Computed values

Formula & Symmetry & Case & Method & Remark & Result \\
\hline
zinc-blende Si0.5Ge0.5 & F-43m, no. 216 & substitutional W impurity at the Si site, ordered compound, not a random alloy, M_tot(q = 0) = 2 μB, M_tot(q = -1) = 1 μB & DD-r2SCAN & the same atoms are lower as another defect; the spin is unsure & transition level above valence band (0/-1) 1.07 eV; transition level below conduction band (0/-1) 0.03 eV \\
amorphous InZnO_x (In/Zn = 1/1) & - & Zn atom (bonded to 5 O; 2.83 Å from the defect) at interstitial H (charge -1; as H on metal; nearest metals Zn at 1.7 Å, In at 1.8 Å, Zn at 2.7 Å, Zn at 2.8 Å and Zn at 2.8 Å) & DFT (r2SCAN) & not checked against measurements; a learned potential made the glass; usually not the lowest form at this charge; without the cell's charged background, about 0.2 eV higher per unit of positive charge; with the core hole its sign may differ & initial-state Zn 1s binding-energy shift (relative to its element's mean in the defect-free film) -0.11 eV; initial-state Zn 1s binding-energy shift (relative to the same atom without the defect) -0.01 eV \\
the reaction Si2H6* + Br* → SiH3SiH2* + HBr* on Si-terminated NbSi2(10-12) & - & - & harmonic transition-state theory on optB88-vdW//rev-vdW-DF2 & the same calculation in rev-vdW-DF2 missed its lab check on barriers & log10 of the forward rate constant in s⁻¹ (200 °C, per site at unit coverages) -1.7; log10 of the forward rate constant in s⁻¹ (300 °C, per site at unit coverages) 1.0; log10 of the forward rate constant in s⁻¹ (400 °C, per site at unit coverages) 3.0; log10 of the backward rate constant in s⁻¹ (300 °C, per site at unit coverages) 9.0 \\
amorphous In-Ga-Zn oxide (In:Ga:Zn = 3:2:1) & - & In atom (neighbours O at 2.16, 2.24, 2.24, 2.24, 2.26 and 2.40 Å; H at 1.86 Å; nearest metal In at 3.06 Å; 1.86 Å from the defect) at interstitial H (charge -1; as H on metal; nearest metals In at 1.9 Å, In at 1.9 Å, Zn at 2.7 Å, In at 3.2 Å and In at 3.3 Å) & HSE06 ΔSCF on r2SCAN geometries & not checked against measurements; a learned potential made the glass; usually not the lowest form at this charge; without the cell's charged background, about 0.2 eV higher per unit of positive charge & core-level In 3d binding-energy shift (relative to its element's mean in the defect-free film) -0.38 eV \\
YRhIn & P-62m, no. 189 & structure optimized with r2SCAN & DFT-PBEsol & - & product ρλ of resistivity and mean free path (constant mean free path, along a) 23.9 ×10⁻¹⁶ Ω m²; product ρλ of resistivity and mean free path (constant mean free path, along c) 11.9 ×10⁻¹⁶ Ω m²; product ρλ of resistivity and mean free path (constant mean free path, from the conductivity's mean over directions) 17.9 ×10⁻¹⁶ Ω m² \\
MgO (magnesium oxide) & - & O monovacancy, global-minimum configuration found for each charge state & DD-r2SCAN & not checked against measurements & isotropic principal value of the elastic dipole (positive if it expands the crystal) (charge 0) 2.4 eV \\
clean Ir(111) surface & - & N atom (bonded to 2 C and Hf; one of 2 alike) of intact adsorbed Hf(NMe2)4, adsorption density 0.98 nm⁻² & RPBE ΔSCF on r2SCAN+rVV10 geometries & not checked against measurements & core-level N 1s binding-energy shift (relative to N bonded to 2 C and Hf in gaseous Hf(NMe2)4, after adding the adsorbate-free surface's work function) -0.11 eV \\
amorphous GaZnO_x (Ga/Zn = 1/2) & - & O atom (neighbours Ga at 1.83 Å (which has 4 O), Ga at 1.83 Å (4 O), Ga at 2.08 Å (5 O)), sample 1, generated by quenching, no defect introduced & LAK ΔSCF on r2SCAN geometries & not checked against measurements; a learned potential made the glass & core-level O 1s binding-energy shift (relative to its element's mean in the defect-free film) 0.27 eV \\